a-InGaZnO₄ at a low density of 4.75 g/cm³, O atom (neighbours Ga at 1.82 Å (which has 4 O), Zn at 1.94 Å (4 O), In at 2.04 Å (4 O)), defect-free quenched configuration #2
functional: HSE06 ΔSCF on r2SCAN geometries
remark: not checked against measurements; a learned potential made the glass
O 1s core-level shift (CLS) from the mean O binding energy in the pristine film: -0.13 eV